DFT results

NaAuC2N2 in R-3, at 7.5 GPa by r2SCAN+rVV10 (remark: doubtful) → directionally averaged hole effective mass (harmonic mean) 0.105 m_0
Mn1 S3 Sb1 in R-3, (0001)-plane biaxial strain: -2.4% by vdW-DF-C09 → directionally averaged hole effective mass (harmonic mean) 1.675 m_0, highest spin moment of any atom 2.496 μ_B
O2 Si1 in Cc by PBEsol (remark: doubtful) → directionally averaged hole effective mass (harmonic mean) 2.503 m_0
I1 S1 Sb1 in Pnma, +2.25% strain along [001], no Poisson relaxation by LDA (remark: doubtful) → directionally averaged hole effective mass (harmonic mean) 0.547 m_0